First-principles data

1. cubic AlNbO6Pb2 [No. 225]: r²SCANh theoretical bandgap energy 3.8 eV